First-principles data

beta-MoMgO4 in C2/m, (001) in-plane biaxial strain of -2.25% by r2SCAN -> energy difference ΔE with respect to the unstrained lattice 8.433 meV atom⁻¹, mean in-plane stress σ∥ (positive = tensile) -4.180 GPa
C4H5F3O3 in P-1, P = 6 GPa by HSE06+D3 -> calculated VBM–CBM gap 6.7 eV
Hf2TiTe6 in C2/m by rev-vdW-DF2 -> mean atomic volume 29 Å³ per atom
CaSnN2 in P4/nmm by r2SCAN -> strong-absorption onset (α = 10 μm⁻¹) 2.692 eV, spectral reflectance at 589 nm 21.43 %, optical constant n at 589 nm 2.713, extinction coefficient at 589 nm 0.158, optical constant n at 193 nm 2.107, extinction coefficient at 193 nm 1.466
SnMo6Si in P4/mmm by PBEsol -> DOS near EF (about ±0.2 eV) 0.801 states/eV per atom, G_VRH 58.31 GPa, Young's modulus (Voigt–Reuss–Hill average) 161.8 GPa, elastic stiffness constant C11 318.8 GPa, elastic stiffness constant C12 198.4 GPa, elastic stiffness constant C13 204.6 GPa
C11H12FIN4O3 in P1 by rVV10 (remark: doubtful: the cell isn't fully relaxed; without LO-TO splitting) -> highest phonon wavenumber at q = 0 (without LO–TO splitting) 3548 cm⁻¹
Ba3CaCo2O8 in P-3m1 by LDA (remark: not the ground state; doubtful: the gap is so narrow that the bands may be crossed or inverted) -> calculated VBM–CBM gap 0.1 eV
BaAg2C2O6 in P-3 by MGGAC -> me* 0.67 mₑ
La6AsP4Bi in C2/m by HSE06 -> DOS near EF (about ±0.4 eV) 0.085 states/eV per atom
SnRhS in P2_1/c by MS-PBEl (remark: doubtful: it includes the strain energy of another functional's geometry) -> formation energy per atom -0.5 eV atom⁻¹
Pt4FeZr in F-43m by r2SCAN -> calculated VBM–CBM gap 0.0 eV
CdK2GeSe3S in Cmc2_1 by HSE06 -> formation energy per atom -0.9 eV atom⁻¹
AlLiSe2 in I-42d by PBEsol -> elastic stiffness constant C13 35.13 GPa, elastic stiffness constant C33 51.72 GPa, elastic stiffness constant C44 26.52 GPa, Poisson's ratio νH in the Hill approximation 0.313, isotropic aggregate VP 4.227 km/s, S-wave velocity of the polycrystalline material 2.207 km/s
Bi2PbO6 in P-31m by WC -> bulk modulus B0 78 GPa
Co2PtNi in P4/mmm, -0.8% biaxial strain in the (001) plane by PBEsol+SOC -> DOS near EF (about ±0.2 eV) 1.038 states/eV per atom, max. atomic spin moment ms 1.733 μB, magnitude of the largest atomic orbital magnetic moment 0.090 μB
ZnAgCuBr4 in P1, P1 site ordering, fraction of unlike pairs = 67% by PET-OMAD-S (machine-learned potential) -> mean atomic volume 27 Å³ per atom
Au2NaK3As2 in Pm, P = 2 GPa by PBEsol -> mean atomic volume 25 Å³ per atom
Pd2TiZrSi4 in Pm by PET-OMat-S (machine-learned potential) -> mean atomic volume 16 Å³ per atom
Hf3PtS8 in P-3m1 by N12-SX -> calculated VBM–CBM gap 1.6 eV
Zn2HgMg2Te5 in I-4m2 by evGW0@r2SCAN -> calculated VBM–CBM gap 2.2 eV
FeLaO3 in Pnma by HSE06 -> max. atomic spin moment ms 4.245 μB [measured: ordered moment = 4.6 μB (for Fe)]
MgRhCo2C in P4/mmm by PBEsol -> lattice parameter a 3.749 Å, unit-cell edge length c 4.002 Å, density 7.588 g/cm^3, mean nearest-neighbour (NN) spacing 2.055 Å, distance from carbon to the closest atom in its first coordination shell 1.875 Å, distance from carbon to the furthest atom in its first coordination sphere 2.001 Å
C18H12N2O2 in C2 by r2SCAN+D3(BJ) -> density 1.425 g/cm^3, mean nearest-neighbour (NN) spacing 1.163 Å, lattice parameter a 15.56 Å, cell parameter along the b axis 7.940 Å, unit-cell edge length c 5.455 Å, lattice angle β of the conventional cell 94.72 °
PbHgBeSe4 in Ama2 by TM -> calculated VBM–CBM gap 0.0 eV
Cd4Mg2Se5S in P1 by vdW-DF -> me* 0.14 mₑ
Sn2Hg2S3Te in P4mm by r2SCAN -> mean atomic volume 25 Å³ per atom
Nb6Fe7 in R-3m, at 8 GPa by MEAM (force field) -> mean atomic volume 14 Å³ per atom
SnZrS2Se2 in P3m1 by GW (G0W0@PBE) -> calculated VBM–CBM gap 1.2 eV
Zr2PtPdGa2 in P-6m2 by OFR2 -> mean atomic volume 17 Å³ per atom
MnS6F2 in C2/m, (110)-layered antiferromagnetic order by rev-vdW-DF2 -> total magnetic moment per atom 0.0 μ_B/atom
Pt2Ni3Co5 in Amm2 by r2SCAN+rVV10 -> DOS near EF (about ±0.2 eV) 0.878 states/eV per atom, DOS spin polarization near EF -68.03 %, max. atomic spin moment ms 2.094 μB
Mo2Ta4C3 in P3m1, same cell size and shape as Ta4Cr2C3 by HSE06 -> bulk modulus B0 380 GPa